DFT results

GGA-PBEsol gives Ti3MoRu4 (Pmmm) an energy of formation of -0.48 eV/atom.
PET-OMat-S+D3(BJ) (machine-learned potential) gives AsSeBr (P6_3mc) an energy of formation of -0.40 eV/atom.
AM05 predicts that ZrPd2Ag (I4/mmm) has an energy of formation of -0.58 eV/atom.
PET-OMAD-S (machine-learned potential) gives BaGe2Te3 (P-3m1) an energy of formation of -0.55 eV/atom.
MACE-MPA-0 (machine-learned potential) gives Lu2MnCo2 (Immm) an energy of formation of -0.26 eV/atom.
r²SCAN predicts that NbRuPt2 (P4/mmm) has an energy of formation of -0.58 eV/atom.
r²SCAN gives Cu2InAlSe2S2 (P1) an energy of formation of -0.73 eV/atom.
PET-OMat-S (machine-learned potential) gives SrCa3Zn2 (P4mm) an energy of formation of -0.16 eV/atom.
DFT-LDA predicts that SrSbO2Cl (Cmcm) (remark: doubtful: it includes the strain energy of another functional's geometry) has an energy of formation of -2.42 eV/atom.
PET-OMat-S (machine-learned potential) gives CsRbLi2Se2 (P4mm) an energy of formation of -1.19 eV/atom.
WC gives In4AsPBi2 (I-4) an energy of formation of -0.05 eV/atom.
SCAN predicts that K2CdGeS4 (I-4) has an energy of formation of -1.00 eV/atom.
HSE gives FrMnCl3 (P6_3/mmc) (remark: not the ground state) an energy of formation of -1.85 eV/atom.
HSE predicts that Sr2IrGa (R3m) has an energy of formation of -0.46 eV/atom.
HSE predicts that In3GaAlAs5 (R3m) (remark: doubtful: it includes the strain energy of another functional's geometry) has an energy of formation of -0.41 eV/atom.
DFT-LDA gives HfTi5C3 (P31m) (remark: doubtful: it includes the strain energy of another functional's geometry) an energy of formation of -0.65 eV/atom.